Zr₂V₂CN in P2/m was studied in PBEsol, where its polycrystalline longitudinal elastic wave velocity vl equals 6.479 km s⁻¹, its transverse elastic wave velocity in the polycrystal equals 3.231 km s⁻¹ and its Debye temperature ΘD from the average sound velocity equals 456.0 K. Lu₃ScZn₂In₂ in I4mm was studied in HSE12s, where its calculated band-gap energy equals 0.00 eV. Within PET-OMat-S (machine-learned potential), Al₂CTe in I4̄2d is found to have a lowest q = 0 optical phonon frequency ν_opt (minus sign if imaginary) of 116.6 cm-1, an average lattice thermal conductivity at room temperature of 16.06 W/m-K, a κ_lat ⊥ c at room temperature of 15.92 W/m-K, a lattice thermal conductivity parallel to c (300 K) of 16.35 W/m-K and an average lattice thermal conductivity of the isotopically pure crystal at room temperature of 17.03 W/m-K. Co₈Sn in I4/mmm was studied in PBEsol, where its lowest q = 0 optical phonon frequency ν_opt (minus sign if imaginary) equals 121.4 cm-1. Within GAM, HfZrNi4B4 in Cmmm is found to have a calculated band-gap energy of 0.00 eV. MnFeZn₄ in P4/mmm (+0.8% uniaxial deformation along [100]) was studied in PET-OMat-S (machine-learned potential), where its energy relative to the unstrained structure equals 0.248 meV/atom and its uniaxial tensile stress (negative in compression) equals 0.683 GPa. Ba₂CaO₃ in Immm was studied in LDA, where its volume equals 17.9 A^3/atom. Within LDA, Na₂LiAu₃C₆ in R32 is found to have a mh* (harmonic average over directions) of 0.917 m_0. cubic AgTaO₃ was studied in DD-r2SCANH, where its calculated band-gap energy equals 3.84 eV. ZnCd₄SSe₄ in Imm2 was studied in PBEsol, where its ΔEf equals -0.59 eV atom⁻¹. Within mBEEF, BaAu2Ga2 in I4/mmm (+0.75% uniaxial strain along [001]) is found to have a volume of 23.0 A^3/atom. Within MS-PBEl, La₂PdPtIn₂Ga₄ in C222 is found to have a density of electronic states g(E) within roughly 0.4 eV on either side of the Fermi level of 0.455 states/eV per atom and an enthalpy of mixing ΔH_mix from the I4̄m2 end members LaPdInGa₂ and LaPtInGa₂ of -1.355 meV/atom.